We ran r²SCAN on Sr$_{2}$Ir$_{2}$Ga (C2/c) and found that its theoretical E$_{gap}$ is 0.00 eV.